formula; space group; system; functional; remark; result
ordered In0.5GaAl0.5S3; No. 15; (001) facet, 6.2 Å film; r²SCAN; -; CBM depth below vacuum 4.20 eV
Zr5Ru; No. 123; (110) facet, 9.2 Å film; r2SCAN+D3(BJ); -; electron work function 3.91 eV
Li2TlAlS4; No. 5; -; PBEsol; -; "lattice constant a 7.990 angstrom; lattice constant b 10.78 angstrom; c lattice constant 5.650 angstrom; mass density 3.602 g cm⁻³; average nearest-neighbor distance 2.338 angstrom; average bond length from S to its 4 closest atoms 2.414 angstrom"
AgIn; No. 11; (100) facet, 9.7 Å film; PBEsol; doubtful; mean density of states in a window of roughly ±0.2 eV centred on EF 0.342 states/eV per atom
YCuS2; Pnma; (100) surface, 19.9 Å film; r²SCAN; -; CBM depth below vacuum 3.63 eV
NbRh3; No. 221; Cu(Rh), 16.7% Cu; PBEsol; -; mean density of states in a window of roughly ±0.4 eV centred on EF 0.553 states/eV per atom
CaAu2Si2; No. 139; (100) facet, 12.9 Å film; HSE06; -; electron work function 4.37 eV
In2Ga2P3Sb; Cm; -; r2SCAN-L; -; mean density of states in a window of roughly ±0.4 eV centred on EF 0.033 states/eV per atom